crystal	case	method	remark	average ICOHP of intact back bonds to O and W before modification, for surface W that bonds to 1 added F [eV]	mean ICOHP of the retained back-bonds between surface W bound to 1 newly introduced F and its O and W neighbours, following modification [eV]
W(110), with half a layer of O in threefold hollows (2×1), after adsorbing 10.6 F per nm²	1.13 nm² cell	r2SCAN+rVV10	a rebuilt layer, which a real surface needn't reach; from a provisional projection	-2.69	-2.63